Simulation summary

Crystal & Symmetry & Case & Functional & Result \\
\hline
cesium copper sulfide (CsCuS) & Cmcm & (100) slab, 10.5 Å film & WC & IP 2.28 eV \\
YNb2Ru3 & P4/mmm & neutral Ru-on-Nb antisite, 24-atom cell, from the pure elements & GGA-PBEsol & defect formation energy 1.64 eV \\
ScAlO3 perovskite & Pnma & La substituting for Sc, 1 in 8 & GW (G0W0@r2SCAN) & calculated largest spacing between adjacent energy levels near the Fermi level 7.163 eV; calculated ε(lowest unoccupied) − ε(highest occupied) 7.163 eV \\
cesium rubidium mercury fluoride (CsRbHgF6) & P3m1 & - & r2SCAN+D4 & density of states N(E) averaged over approximately E_F ± 0.4 eV 0.603 states/eV per atom \\